Calculated properties

gas-phase dissociative ionization e⁻ + AgCl(PMe3) → AgCl + PMe3⁺ + 2 e⁻ by ωB97M-V//ωB97X-D3(BJ) (remark: not checked against measurements) => thermochemical onset at 0 K 9.55 eV